DFT results

| crystal | space group | method | result |
|---|---|---|---|
| Pd2Cd3 | P-3m1, No. 164 | r²SCAN | volume 19.6 Å³ per atom |
| Be2CdZnTe4 | P3m1, No. 156 | PBEsol+U | mean electron mass 0.37 electron masses |